Relaxed structures from a DFT study of Pt on Mo's site at the ⟨100⟩ edge dislocation in Mo (Im-3m)

They can include metastable forms and reference structures, such as a clean host or a free molecule. Learned potentials proposed many of the starting structures, and made any amorphous part.

The defect in the dipole's cell (Mo587Pt), relaxed in PBEsol with the first 376 atoms held:
588
Lattice="33.1361 0 0 0.0801 30.9729 2.2131 0 0 8.8525" pbc="T T T"
Mo 2.434 0.115 2.214
Mo 5.752 0.269 2.214
Mo 12.323 0.321 2.215
Mo 9.05 0.395 2.215
Mo 0.67 2.172 2.214
Mo 3.99 2.324 2.214
Mo 14.122 2.3 2.215
Mo 7.349 2.524 2.214
Mo 10.694 2.629 2.215
Mo 19.206 4.133 2.215
Mo 28.83 4.128 2.214
Mo 15.973 4.303 2.215
Mo 32.056 4.253 2.214
Mo 2.166 4.386 2.214
Mo 5.458 4.538 2.214
Mo 12.685 4.525 2.216
Mo 8.857 4.796 2.215
Mo 24.039 6.228 2.215
Mo 20.884 6.273 2.215
Mo 27.196 6.273 2.215
Mo 17.724 6.394 2.215
Mo 30.359 6.372 2.214
Mo 0.39 6.494 2.215
Mo 3.573 6.622 2.215
Mo 11.289 6.626 2.218
Mo 14.548 6.554 2.215
Mo 6.757 6.777 2.215
Mo 19.416 8.543 2.215
Mo 22.511 8.459 2.215
Mo 25.614 8.457 2.215
Mo 28.721 8.528 2.214
Mo 31.82 8.642 2.214
Mo 16.344 8.687 2.215
Mo 1.76 8.773 2.214
Mo 13.34 8.846 2.216
Mo 4.787 8.926 2.214
Mo 7.712 9.121 2.216
Mo 10.466 9.086 2.216
Mo 21.018 10.728 2.215
Mo 24.078 10.677 2.214
Mo 27.144 10.715 2.214
Mo 30.202 10.817 2.214
Mo 17.98 10.856 2.215
Mo 0.104 10.951 2.214
Mo 14.979 11.032 2.215
Mo 3.113 11.105 2.214
Mo 12.019 11.245 2.215
Mo 6.087 11.284 2.215
Mo 9.059 11.44 2.216
Mo 22.566 12.93 2.214
Mo 25.606 12.921 2.214
Mo 19.54 13.039 2.215
Mo 28.644 13.005 2.214
Mo 31.664 13.139 2.214
Mo 16.539 13.212 2.215
Mo 1.531 13.295 2.214
Mo 13.554 13.409 2.215
Mo 4.524 13.46 2.214
Mo 7.526 13.598 2.215
Mo 10.556 13.59 2.215
Mo 30.127 15.33 2.214
Mo 18.055 15.391 2.215
Mo 33.128 15.487 2.214
Mo 2.993 15.645 2.214
Mo 15.066 15.583 2.214
Mo 6.005 15.781 2.215
Mo 9.036 15.83 2.215
Mo 12.066 15.757 2.214
Mo 1.456 17.835 2.215
Mo 13.58 17.935 2.214
Mo 4.477 17.969 2.215
Mo 10.555 18.044 2.214
Mo 7.514 18.054 2.215
Mo 2.918 20.157 2.215
Mo 12.102 20.246 2.214
Mo 5.977 20.26 2.215
Mo 9.043 20.297 2.214
Mo 4.4 22.446 2.214
Mo 7.506 22.517 2.214
Mo 10.61 22.515 2.213
Mo 2.761 24.602 2.214
Mo 5.925 24.702 2.214
Mo 9.081 24.747 2.214
Mo 12.236 24.702 2.214
Mo 4.29 26.847 2.214
Mo 7.504 26.938 2.214
Mo 10.705 26.945 2.214
Mo 2.599 28.945 2.214
Mo 5.874 29.08 2.214
Mo 12.366 29.101 2.214
Mo 9.124 29.161 2.214
Mo 0.778 0.038 4.427
Mo 4.091 0.192 4.427
Mo 13.983 0.196 4.428
Mo 7.407 0.346 4.428
Mo 10.68 0.395 4.428
Mo 32.161 2.1 4.427
Mo 2.322 2.247 4.427
Mo 15.801 2.174 4.428
Mo 5.661 2.414 4.427
Mo 12.339 2.514 4.428
Mo 9 2.595 4.428
Mo 20.811 4.069 4.428
Mo 27.222 4.077 4.428
Mo 17.583 4.215 4.428
Mo 30.44 4.188 4.428
Mo 0.538 4.319 4.428
Mo 14.342 4.405 4.428
Mo 3.791 4.456 4.427
Mo 7.144 4.661 4.428
Mo 10.455 4.899 4.429
Mo 22.459 6.238 4.428
Mo 25.615 6.241 4.428
Mo 19.301 6.326 4.428
Mo 28.774 6.317 4.427
Mo 31.938 6.432 4.428
Mo 16.128 6.475 4.428
Mo 1.97 6.557 4.427
Mo 12.932 6.615 4.43
Mo 5.148 6.69 4.428
Mo 8.415 6.878 4.427
Mo 24.06 8.447 4.428
Mo 20.96 8.493 4.428
Mo 27.167 8.486 4.428
Mo 17.872 8.609 4.428
Mo 30.271 8.582 4.427
Mo 0.225 8.705 4.427
Mo 3.281 8.844 4.428
Mo 14.824 8.769 4.429
Mo 11.86 8.926 4.429
Mo 6.259 9.002 4.428
Mo 9.098 9.301 4.43
Mo 22.546 10.692 4.428
Mo 25.611 10.685 4.427
Mo 19.496 10.786 4.428
Mo 28.675 10.76 4.427
Mo 16.474 10.94 4.428
Mo 31.725 10.88 4.427
Mo 1.613 11.026 4.427
Mo 13.495 11.123 4.428
Mo 4.602 11.191 4.428
Mo 7.555 11.398 4.428
Mo 10.557 11.389 4.429
Mo 24.086 12.912 4.427
Mo 21.05 12.973 4.428
Mo 27.127 12.953 4.427
Mo 18.036 13.118 4.428
Mo 30.156 13.068 4.427
Mo 0.031 13.216 4.427
Mo 15.046 13.31 4.428
Mo 3.028 13.378 4.427
Mo 6.022 13.54 4.428
Mo 12.062 13.508 4.428
Mo 9.043 13.622 4.428
Mo 31.628 15.407 4.428
Mo 16.56 15.487 4.427
Mo 1.492 15.567 4.427
Mo 4.498 15.715 4.428
Mo 13.567 15.676 4.427
Mo 7.518 15.821 4.428
Mo 10.553 15.811 4.428
Mo 33.089 17.759 4.428
Mo 2.965 17.906 4.428
Mo 15.084 17.856 4.427
Mo 5.994 18.022 4.428
Mo 12.071 18.002 4.427
Mo 9.035 18.062 4.428
Mo 1.396 20.094 4.428
Mo 4.446 20.214 4.428
Mo 13.624 20.189 4.427
Mo 7.51 20.289 4.427
Mo 10.575 20.283 4.427
Mo 2.85 22.392 4.428
Mo 5.954 22.488 4.427
Mo 9.06 22.527 4.427
Mo 12.161 22.481 4.427
Mo 4.346 24.657 4.427
Mo 7.506 24.734 4.427
Mo 10.661 24.736 4.427
Mo 2.68 26.786 4.427
Mo 5.898 26.898 4.427
Mo 12.31 26.905 4.427
Mo 9.107 26.956 4.427
Mo 0.96 28.874 4.427
Mo 4.24 29.016 4.427
Mo 14.005 29.014 4.428
Mo 7.503 29.132 4.427
Mo 10.745 29.151 4.428
Mo 2.434 0.115 6.641
Mo 5.753 0.269 6.64
Mo 12.323 0.321 6.641
Mo 9.05 0.395 6.641
Mo 0.67 2.172 6.641
Mo 3.99 2.324 6.64
Mo 14.122 2.3 6.641
Mo 7.349 2.524 6.641
Mo 10.694 2.629 6.641
Mo 19.206 4.133 6.641
Mo 28.83 4.128 6.641
Mo 15.973 4.303 6.641
Mo 32.056 4.253 6.641
Mo 2.166 4.386 6.641
Mo 5.458 4.538 6.64
Mo 12.685 4.525 6.642
Mo 8.857 4.797 6.641
Mo 24.039 6.228 6.641
Mo 20.884 6.273 6.641
Mo 27.196 6.273 6.641
Mo 17.724 6.394 6.641
Mo 30.359 6.372 6.64
Mo 0.39 6.494 6.641
Mo 3.573 6.622 6.641
Mo 11.289 6.626 6.643
Mo 14.548 6.554 6.642
Mo 6.757 6.777 6.641
Mo 19.416 8.543 6.641
Mo 22.511 8.459 6.641
Mo 25.614 8.457 6.641
Mo 28.721 8.528 6.641
Mo 31.82 8.642 6.64
Mo 16.344 8.687 6.642
Mo 1.76 8.773 6.64
Mo 13.34 8.846 6.643
Mo 4.787 8.926 6.641
Mo 7.712 9.121 6.642
Mo 10.466 9.086 6.643
Mo 21.018 10.728 6.641
Mo 24.078 10.677 6.641
Mo 27.144 10.715 6.64
Mo 30.202 10.817 6.64
Mo 17.98 10.856 6.641
Mo 0.104 10.951 6.64
Mo 14.979 11.032 6.641
Mo 3.113 11.105 6.64
Mo 12.019 11.245 6.641
Mo 6.087 11.284 6.641
Mo 9.059 11.44 6.642
Mo 22.566 12.93 6.641
Mo 25.606 12.921 6.64
Mo 19.54 13.039 6.641
Mo 28.644 13.005 6.64
Mo 31.664 13.139 6.64
Mo 16.539 13.212 6.641
Mo 1.531 13.295 6.64
Mo 13.554 13.409 6.641
Mo 4.524 13.46 6.64
Mo 7.526 13.598 6.641
Mo 10.556 13.59 6.641
Mo 30.127 15.33 6.64
Mo 18.055 15.391 6.641
Mo 33.128 15.487 6.64
Mo 2.993 15.645 6.641
Mo 15.066 15.583 6.64
Mo 6.005 15.781 6.641
Mo 9.036 15.83 6.641
Mo 12.066 15.757 6.641
Mo 1.456 17.835 6.641
Mo 13.58 17.935 6.64
Mo 4.477 17.969 6.641
Mo 10.555 18.044 6.64
Mo 7.514 18.054 6.641
Mo 2.918 20.157 6.641
Mo 12.102 20.246 6.64
Mo 5.977 20.26 6.641
Mo 9.043 20.297 6.64
Mo 4.4 22.446 6.641
Mo 7.506 22.517 6.64
Mo 10.61 22.515 6.64
Mo 2.761 24.602 6.641
Mo 5.925 24.702 6.64
Mo 9.081 24.747 6.64
Mo 12.236 24.702 6.64
Mo 4.29 26.847 6.64
Mo 7.504 26.938 6.64
Mo 10.705 26.945 6.64
Mo 2.599 28.945 6.64
Mo 5.874 29.08 6.64
Mo 12.366 29.101 6.641
Mo 9.124 29.161 6.64
Mo 0.778 0.038 8.854
Mo 4.091 0.192 8.854
Mo 13.983 0.196 8.854
Mo 7.407 0.346 8.854
Mo 10.68 0.395 8.855
Mo 32.161 2.1 8.854
Mo 2.322 2.247 8.854
Mo 15.801 2.174 8.855
Mo 5.661 2.414 8.854
Mo 12.339 2.514 8.855
Mo 9 2.595 8.855
Mo 20.811 4.069 8.854
Mo 27.222 4.077 8.854
Mo 17.583 4.215 8.854
Mo 30.44 4.188 8.854
Mo 0.538 4.319 8.854
Mo 14.341 4.405 8.855
Mo 3.791 4.456 8.854
Mo 7.144 4.661 8.855
Mo 10.456 4.897 8.856
Mo 22.459 6.238 8.855
Mo 25.615 6.241 8.855
Mo 19.301 6.326 8.855
Mo 28.774 6.317 8.854
Mo 31.938 6.432 8.855
Mo 16.128 6.475 8.855
Mo 1.97 6.557 8.854
Mo 12.932 6.615 8.857
Mo 5.148 6.69 8.855
Mo 8.415 6.878 8.854
Mo 24.06 8.447 8.855
Mo 20.96 8.493 8.855
Mo 27.167 8.486 8.854
Mo 17.872 8.609 8.855
Mo 30.271 8.582 8.854
Mo 0.225 8.705 8.854
Mo 3.281 8.844 8.854
Mo 14.824 8.769 8.856
Mo 11.86 8.926 8.856
Mo 6.259 9.002 8.855
Mo 9.098 9.301 8.856
Mo 22.546 10.692 8.854
Mo 25.611 10.685 8.854
Mo 19.496 10.786 8.855
Mo 28.675 10.76 8.854
Mo 16.474 10.94 8.855
Mo 31.725 10.88 8.854
Mo 1.613 11.026 8.854
Mo 13.495 11.123 8.855
Mo 4.602 11.192 8.854
Mo 7.555 11.398 8.854
Mo 10.557 11.389 8.855
Mo 24.086 12.912 8.854
Mo 21.05 12.973 8.854
Mo 27.127 12.953 8.854
Mo 18.036 13.118 8.855
Mo 30.156 13.068 8.854
Mo 0.031 13.216 8.854
Mo 15.046 13.31 8.855
Mo 3.028 13.378 8.854
Mo 6.022 13.54 8.855
Mo 12.062 13.508 8.855
Mo 9.043 13.622 8.855
Mo 31.628 15.407 8.854
Mo 16.56 15.487 8.854
Mo 1.492 15.567 8.854
Mo 4.498 15.715 8.855
Mo 13.567 15.676 8.854
Mo 7.518 15.821 8.855
Mo 10.553 15.811 8.854
Mo 33.089 17.759 8.855
Mo 2.965 17.906 8.854
Mo 15.084 17.856 8.854
Mo 5.994 18.022 8.855
Mo 12.071 18.002 8.854
Mo 9.035 18.062 8.854
Mo 1.396 20.094 8.855
Mo 4.446 20.214 8.854
Mo 13.624 20.189 8.854
Mo 7.51 20.289 8.854
Mo 10.575 20.283 8.854
Mo 2.85 22.392 8.854
Mo 5.954 22.488 8.854
Mo 9.06 22.527 8.854
Mo 12.161 22.481 8.854
Mo 4.346 24.657 8.854
Mo 7.506 24.734 8.854
Mo 10.661 24.736 8.853
Mo 2.68 26.786 8.854
Mo 5.898 26.898 8.854
Mo 12.31 26.905 8.854
Mo 9.107 26.956 8.854
Mo 0.96 28.874 8.854
Mo 4.24 29.016 8.854
Mo 14.005 29.014 8.854
Mo 7.503 29.132 8.854
Mo 10.745 29.151 8.854
Mo 15.674 0.062 2.215
Mo 24.003 1.815 2.215
Mo 20.756 1.89 2.214
Mo 27.246 1.886 2.215
Mo 30.518 2.025 2.214
Mo 17.466 2.067 2.215
Mo 22.42 4.032 2.215
Mo 25.62 4.034 2.215
Mo 24.086 15.147 2.212
Mo 21.058 15.22 2.213
Mo 27.114 15.197 2.211
Mo 22.571 17.391 2.209
Mo 25.594 17.381 2.212
Mo 28.598 17.512 2.212
Mo 19.569 17.559 2.212
Mo 31.591 17.677 2.215
Mo 16.581 17.761 2.214
Mo 24.073 19.557 2.195
Mo 21.105 19.707 2.212
Mo 27.043 19.681 2.22
Mo 18.142 19.934 2.213
Mo 30.011 19.865 2.214
Mo 33.017 20.023 2.216
Mo 15.14 20.118 2.214
Mo 22.67 21.838 2.202
Mo 25.443 21.829 2.23
Mo 28.343 22.049 2.218
Mo 19.789 22.105 2.215
Mo 31.362 22.2 2.215
Mo 1.302 22.333 2.215
Mo 16.778 22.284 2.214
Mo 13.706 22.432 2.214
Mo 21.823 24.245 2.187
Mo 26.308 24.2 2.164
Mo 29.548 24.347 2.216
Mo 18.579 24.411 2.217
Mo 32.728 24.48 2.216
Mo 15.402 24.58 2.214
Mo 24.056 26.149 2.177
Mo 20.477 26.426 2.222
Mo 27.661 26.409 2.214
Mo 30.949 26.584 2.216
Mo 1.062 26.721 2.214
Mo 17.17 26.666 2.217
Mo 13.922 26.841 2.214
Mo 22.403 28.398 2.221
Mo 25.73 28.4 2.201
Mo 29.115 28.637 2.214
Mo 19.015 28.679 2.215
Mo 32.442 28.8 2.214
Mo 15.659 28.907 2.215
Mo 24.073 30.578 2.215
Mo 20.789 30.69 2.221
Mo 27.354 30.685 2.216
Mo 17.44 30.914 2.216
Mo 30.676 30.854 2.215
Mo 22.381 1.834 4.428
Mo 25.621 1.833 4.428
Mo 19.113 1.97 4.425
Mo 28.877 1.953 4.426
Mo 24.017 4.02 4.428
Mo 22.57 15.165 4.427
Mo 25.603 15.155 4.427
Mo 19.555 15.295 4.428
Mo 28.623 15.257 4.427
Mo 24.081 17.36 4.427
Mo 27.101 17.431 4.427
Mo 21.063 17.46 4.427
Mo 30.094 17.594 4.428
Mo 18.076 17.66 4.427
Mo 22.576 19.574 4.426
Mo 25.567 19.573 4.427
Mo 19.631 19.836 4.427
Mo 28.523 19.779 4.427
Mo 31.51 19.947 4.428
Mo 16.647 20.031 4.427
Mo 24.024 21.693 4.426
Mo 21.265 22.009 4.425
Mo 26.861 21.974 4.427
Mo 29.836 22.129 4.428
Mo 18.296 22.193 4.426
Mo 32.894 22.27 4.428
Mo 15.248 22.365 4.427
Mo 24.668 24.13 4.427
Mo 20.191 24.316 4.425
Mo 27.927 24.28 4.427
Mo 31.134 24.417 4.428
Mo 1.178 24.543 4.427
Mo 17.001 24.497 4.427
Mo 13.822 24.649 4.427
Mo 22.471 26.178 4.428
Mo 25.933 26.299 4.427
Mo 29.309 26.508 4.428
Mo 18.826 26.561 4.427
Mo 32.579 26.655 4.427
Mo 15.545 26.758 4.427
Mo 24.083 28.355 4.427
Mo 20.752 28.506 4.427
Mo 27.433 28.535 4.428
Mo 30.787 28.721 4.428
Mo 17.331 28.796 4.427
Mo 22.439 30.606 4.427
Mo 25.708 30.604 4.428
Mo 19.128 30.793 4.427
Mo 29.016 30.769 4.428
Mo 32.338 30.934 4.427
Mo 15.673 0.061 6.641
Mo 24.003 1.816 6.641
Mo 20.755 1.89 6.641
Mo 27.246 1.887 6.641
Mo 30.516 2.023 6.641
Mo 17.467 2.065 6.641
Mo 22.419 4.034 6.641
Mo 25.62 4.035 6.641
Mo 24.086 15.147 6.642
Mo 21.058 15.22 6.642
Mo 27.115 15.196 6.642
Mo 22.571 17.391 6.644
Mo 25.594 17.381 6.643
Mo 28.597 17.512 6.643
Mo 19.569 17.558 6.641
Mo 31.591 17.677 6.641
Mo 16.581 17.761 6.64
Mo 21.105 19.707 6.641
Mo 27.043 19.681 6.634
Mo 18.142 19.934 6.64
Mo 30.011 19.865 6.642
Mo 33.017 20.023 6.641
Mo 15.14 20.117 6.64
Mo 22.67 21.837 6.65
Mo 25.443 21.828 6.622
Mo 28.343 22.048 6.637
Mo 19.789 22.106 6.636
Mo 31.362 22.2 6.64
Mo 1.302 22.333 6.64
Mo 16.778 22.284 6.64
Mo 13.706 22.431 6.64
Mo 29.548 24.346 6.639
Mo 18.579 24.411 6.636
Mo 32.727 24.48 6.639
Mo 15.402 24.579 6.639
Mo 20.476 26.426 6.631
Mo 27.662 26.408 6.642
Mo 30.948 26.584 6.639
Mo 1.061 26.721 6.64
Mo 17.169 26.666 6.637
Mo 13.922 26.841 6.641
Mo 22.403 28.398 6.634
Mo 29.115 28.637 6.641
Mo 19.014 28.679 6.639
Mo 32.442 28.8 6.641
Mo 15.659 28.907 6.64
Mo 24.073 30.577 6.64
Mo 20.789 30.691 6.633
Mo 27.354 30.685 6.64
Mo 17.44 30.913 6.639
Mo 30.676 30.854 6.64
Mo 24.073 19.557 6.658
Mo 21.826 24.247 6.664
Mo 26.31 24.2 6.69
Mo 24.063 26.149 6.677
Mo 25.73 28.401 6.655
Mo 22.381 1.834 8.853
Mo 25.621 1.833 8.854
Mo 19.113 1.97 8.856
Mo 28.877 1.952 8.855
Mo 24.017 4.02 8.854
Mo 22.57 15.169 8.854
Mo 25.603 15.158 8.853
Mo 19.555 15.296 8.854
Mo 28.623 15.257 8.853
Mo 24.082 17.365 8.853
Mo 27.098 17.444 8.853
Mo 21.067 17.471 8.853
Mo 30.093 17.595 8.854
Mo 18.075 17.659 8.853
Mo 22.598 19.633 8.853
Mo 25.552 19.615 8.853
Mo 19.631 19.833 8.853
Mo 28.52 19.781 8.853
Mo 31.51 19.947 8.854
Mo 16.648 20.032 8.853
Mo 26.88 21.95 8.853
Mo 21.271 21.989 8.852
Mo 24.084 21.985 8.853
Mo 29.85 22.12 8.854
Mo 18.297 22.192 8.852
Mo 32.899 22.269 8.854
Mo 15.247 22.365 8.853
Mo 20.157 24.298 8.853
Mo 28.006 24.257 8.854
Mo 31.151 24.413 8.854
Mo 1.181 24.543 8.853
Mo 16.997 24.497 8.853
Pt 24.073 24.525 8.854
Mo 13.821 24.649 8.853
Mo 22.101 26.291 8.852
Mo 26.065 26.264 8.854
Mo 29.331 26.509 8.853
Mo 18.813 26.563 8.853
Mo 32.58 26.655 8.854
Mo 15.545 26.759 8.854
Mo 24.063 28.356 8.854
Mo 27.452 28.542 8.854
Mo 20.688 28.56 8.853
Mo 30.79 28.725 8.854
Mo 17.327 28.799 8.854
Mo 22.438 30.605 8.854
Mo 25.708 30.606 8.854
Mo 19.119 30.803 8.853
Mo 29.015 30.773 8.854
Mo 32.337 30.933 8.854
